Crystal & Space group & System & Theory & Remark & Mean Fermi velocity [×10⁵ m/s] \\
\hline
zirconium nickel silicide ZrNiSi & Pnma & r2SCAN-relaxed structure, b < a < c & HSE06 & - & 3.88 \\
titanium osmium phosphide TiOsP & P-62m & r2SCAN-relaxed structure & r2SCAN & - & 2.47 \\
niobium ruthenium boride Nb$_{3}$Ru$_{5}$B$_{2}$ & P4/mbm & r2SCAN-relaxed structure & r2SCAN & - & 4.77 \\
Sr-Zn compound SrZn$_{5}$ & Pnma & relaxed using the r2SCAN functional, b the shortest axis and a the longest & r²SCAN+SOC & - & 5.70 \\
lead bismuth telluride Pb$_{2}$Bi$_{2}$Te$_{5}$ & P-3m1 & r2SCAN-relaxed structure & HSE06 & without dispersion, so weakly bound layers or chains may lie too far apart; its Fermi surface is small, so slight doping could change this greatly; it has a gap, or nearly one, in some functional, so may be no metal; this method found a gap on its coarse mesh, which may be false & 4.66 \\
Hf-Al compound Hf$_{2}$Al$_{3}$ & Fdd2 & crystal structure from r2SCAN, cell edges c, a, b in order of increasing length & r2SCAN & - & 4.49 \\
lead platinum oxide PbPt$_{2}$O$_{4}$ & P-1 & relaxed using the r2SCAN functional, a the shortest axis and c the longest & PBEsol & - & 3.92 \\
Ba$_{2}$N (dibarium nitride) & R-3m & r2SCAN-relaxed structure & LAK & without dispersion, so weakly bound layers or chains may lie too far apart & 4.14 \\
B1 yttrium antimonide & - & r2SCAN-relaxed structure & LAK & without dispersion, so weakly bound layers or chains may lie too far apart & 7.17 \\
B2 RhIn & - & r2SCAN-relaxed structure & r2SCAN & the lattice has imaginary phonons at 295 K in one or more functionals & 6.98 \\
ThSi2-type barium digermanide & - & r2SCAN-relaxed structure & LAK & - & 4.94 \\
La-Ni-In compound LaNiIn$_{4}$ & Cmcm & r2SCAN cell and atomic positions, with b > c > a & PBEsol & - & 6.22 \\